When the aqueous cleavage of the Si-C bond of Si(CH3)2(OH)-CH3 (a cluster model of a low-k organosilicate) by acid hydrolysis with H3O⁺ (3 further explicit waters, etchant at 1 mol/L, dissociative path) is calculated with r2SCAN-D4/SMD//B3LYP-D4 (remark: this method missed its lab check; probably too high, as the hydronium must stay beside the bond), the Gibbs energy of activation at 25 °C taken as the largest increase from the reactants or any preceding minimum is 144.7 kJ/mol and the common logarithm of the transition-state theory (TST) rate per bond per second in 1 molar etchant at 25 °C is -12.6.